Simulation summary

r2SCAN+rVV10 predicts that a 4-atom Zn cluster on bare α-Al2O3(0001) (lowest heaped or upright form) has a shortest intracluster Zn–Zn distance of 2.41 Å, a nearest-neighbor distance to a surface O atom of 2.05 Å, a Q_Bader of the cluster of 0.17 e, a cluster-projected net spin moment, Hirshfeld scheme of 0.0 μ_B and a metal–support adhesion energy of the whole cluster, with the free cluster held in its adsorbed shape (positive if bound) of 2.74 eV. RPBE//rev-vdW-DF2 predicts that the reaction CH3CHCH* → CH3CCH* + H* on Mo(321) (remark: not checked against measurements) has a surface reaction energy ΔE, each adsorbate in its own cell of -1.27 eV. LC-ωPBE-D3(BJ)/SMD//B3LYP-D4 gives the cleavage of the Zr–O bond by H2O2 (O–O bond retained) in water for the ZrF3-OZr(OH)3 cluster model of ZrO2 (3 additional explicit waters, etchant concentration 1 mol L⁻¹, via initial coordination of the entering ligand to the metal, not the lowest route located) (remark: this method missed its lab check; the metal has fewer neighbors than in many solids, so may react far more easily than its film; the metal may hold too few waters; ωB97M-V's barriers on metals are below measured ones; forms with a further bridge, which can be much lower, were left out) a Gibbs free energy barrier at 25 °C (largest rise from the reactants or any preceding minimum) of 52.0 kJ mol⁻¹. r2SCAN on r2SCAN+rVV10 geometries gives the reaction Si-OH + HF → Si-F + H2O of one molecule with one Si-OH bond in OH-containing amorphous SiO2 (OH/Si molar ratio 1/6, cell composition Si36O75H6) (for cleavage of one typical Si–O bond of length 1.61 Å, Si center bound to 4 O, departing O bound to 1 H and 1 Si, Si–O–H angle 127°) (remark: barely checked against measurements; the glass is a bond-switching model; probably about 0.2 eV too low, to judge by coupled cluster on molecules; the highest of 2 saddles) a transition-state energy relative to the gas-phase molecule and pristine glass of 0.74 eV and a barrier to reaction from the molecule's energetically most favourable state beside the bond of 1.15 eV.